Calculated properties

When a Sc contact on In2AsP(110) is calculated with r2SCAN, the interface energy is -3.84 J/m².
We ran r2SCAN on a Ta5As4 contact on c-BN(001) and found that its interface energy is 4.16 J/m².
When Hf5Ge3 on AlN(000-1) is calculated with r2SCAN, the interface energy is 2.17 J/m².
When a TiCo2 contact on 3C-SiC(001) is calculated with r2SCAN, the interface energy is 1.55 J/m².
When a HfSi2 contact on CdS(10-10) is calculated with r2SCAN, the interface energy is -0.57 J/m².
We ran r2SCAN on a Ta2C contact on α-Ga2O3(0001) and found that its interface energy is -0.96 J/m².
When an YPd3 contact on β-Ga2O3(100) is calculated with r2SCAN, the interface energy is -0.65 J/m².
When a NbAl3 contact on β-Ga2O3(001) is calculated with r2SCAN, the interface energy is -1.97 J/m².